Computed values

r2SCAN+rVV10 predicts that F<sub>4</sub>LiMn (P2/c) has a mass density of 3.65 g/cm3, an energy relative to the most stable decomposition products of 14 meV per atom and an atomization energy per atom of 4.44 eV/atom.

r2SCAN meta-GGA predicts that Li<sub>2</sub>O<sub>6</sub>SnTe (Pnn2) has a mass density of 5.41 g/cm3, an energy relative to the most stable decomposition products of -10 meV per atom and an atomization energy per atom of 4.32 eV/atom.

r2SCAN meta-GGA predicts that Cd<sub>2</sub>Mg<sub>2</sub>Pt (Pn-3m) has a mass density of 6.60 g/cm3, an energy relative to the most stable decomposition products of 109 meV per atom, an atomization energy per atom of 2.59 eV/atom and a DOS at the Fermi level of 0.21 per eV per atom.

r2SCAN+U gives F<sub>11</sub>Fe<sub>2</sub>Rb<sub>7</sub> (C2/m) a mass density of 3.95 g/cm3 and an energy relative to the most stable decomposition products of 56 meV per atom.

r2SCAN meta-GGA predicts that SrPbLu2O6 (R3) has a mass density of 8.52 g/cm3.

r2SCAN+rVV10 predicts that Cu3PSe3S (Pmn21) has a mass density of 5.28 g/cm3, an energy relative to the most stable decomposition products of -2 meV per atom and an atomization energy per atom of 3.63 eV/atom.

r2SCAN meta-GGA predicts that B<sub>2</sub>Rh<sub>5</sub>Y<sub>2</sub> (Pbam) has a mass density of 8.64 g/cm3, an energy relative to the most stable decomposition products of 12 meV per atom, an atomization energy per atom of 6.12 eV/atom and a DOS at the Fermi level of 0.32 per eV per atom.

r2SCAN meta-GGA gives CsAuGa (Cmce) a mass density of 5.79 g/cm3, an atomization energy per atom of 2.49 eV/atom and a DOS at the Fermi level of 0.564 per eV per atom.

r2SCAN meta-GGA gives BaLa<sub>2</sub>O<sub>7</sub>Ti<sub>2</sub> (I4/mmm) a mass density of 6.37 g/cm3, an energy relative to the most stable decomposition products of 11 meV per atom, an atomization energy per atom of 6.70 eV/atom and a DOS at the Fermi level of 0.26 per eV per atom.

r2SCAN+rVV10 predicts that BaThAs2 (R-3m) has a mass density of 6.81 g/cm3, an energy relative to the most stable decomposition products of -86 meV per atom and an atomization energy per atom of 5.26 eV/atom.

DFT (PBE) gives PTaTi (P-62m) a mass density of 9.32 g/cm3, an energy relative to the most stable decomposition products of 121 meV per atom, an atomization energy per atom of 6.45 eV/atom and a DOS at the Fermi level of 1.05 per eV per atom.

r2SCAN+U predicts that F<sub>6</sub>FeK<sub>2</sub>Na (Fm-3m) has a mass density of 3.16 g/cm3.

DFT (PBE) predicts that B<sub>2</sub>LuRu<sub>3</sub> (P6/mmm) has a mass density of 10.60 g/cm3, an energy relative to the most stable decomposition products of -14 meV per atom, an atomization energy per atom of 6.61 eV/atom and a DOS at the Fermi level of 0.61 per eV per atom.

r2SCAN meta-GGA gives AlB2-type B<sub>2</sub>Mg (P6/mmm) a mass density of 2.66 g/cm3, an energy relative to the most stable decomposition products of -37 meV per atom, an atomization energy per atom of 4.88 eV/atom and a DOS at the Fermi level of 0.22 per eV per atom. Experimentally, B2Mg (P6/mmm) has a density of 2.57 g/cm³ (hexagonal, 298 K) and a cohesive energy of 323.3 kcal/mol (derived from formation enthalpy at 298 K).

r2SCAN+D4 predicts that AgAuPS<sub>3</sub> (C2) has a mass density of 5.53 g/cm3 and an energy relative to the most stable decomposition products of -3 meV per atom.

r2SCAN+U predicts that F<sub>3</sub>Fe (R32) has a mass density of 3.23 g/cm3. Experiment gives F3Fe (D0_12, R-3c) a density of 3.52 g/cm³.

r2SCAN meta-GGA predicts that AgF<sub>2</sub> (Pna2<sub>1</sub>) has a mass density of 5.72 g/cm3, an energy relative to the most stable decomposition products of 9 meV per atom and an atomization energy per atom of 2.86 eV/atom. As measured, AgF2 (orthorhombic, Pbca) has a density of 5.942 g/cm³.

r2SCAN meta-GGA gives B<sub>4</sub>O<sub>11</sub>P<sub>2</sub> (Cm) a mass density of 1.84 g/cm3, an energy relative to the most stable decomposition products of 41 meV per atom and an atomization energy per atom of 6.15 eV/atom.

r2SCAN+rVV10 gives Zn2VN3 (Cmc21) a mass density of 5.45 g/cm3, an energy relative to the most stable decomposition products of -113 meV per atom and an atomization energy per atom of 4.42 eV/atom.

r2SCAN+rVV10 predicts that Li2(OH)I (Pnma) has a mass density of 2.82 g/cm3, an energy relative to the most stable decomposition products of -21 meV per atom and an atomization energy per atom of 3.54 eV/atom.

r2SCAN meta-GGA gives zinc-blende MgS a mass density of 2.06 g/cm3, an energy relative to the most stable decomposition products of 31 meV per atom and an atomization energy per atom of 3.98 eV/atom. When MgS (Fm-3m) is measured, the cohesive energy is 739 kJ/mol (heats of formation). When MgS (cubic, Fm-3m) is measured, the density is 2.68 g/cm³ (theoretical density).

DFT (PBE) predicts that Ti2WC3 (P-3m1) has a mass density of 8.53 g/cm3, an energy relative to the most stable decomposition products of 35 meV per atom, an atomization energy per atom of 7.66 eV/atom and a DOS at the Fermi level of 0.30 per eV per atom.

DFT (PBE) gives As<sub>2</sub>BaCu<sub>2</sub>Fe (Cmcm) a mass density of 6.66 g/cm3, an energy relative to the most stable decomposition products of 17 meV per atom, an atomization energy per atom of 3.74 eV/atom and a DOS at the Fermi level of 0.43 per eV per atom.

DFT (PBE) predicts that F<sub>4</sub>Si (I-43m) has a mass density of 1.76 g/cm3, an energy relative to the most stable decomposition products of -3150 meV per atom and an atomization energy per atom of 4.99 eV/atom. Experiment gives F4Si (phase not stated) a density of 2.133 g/cm³ (90 K).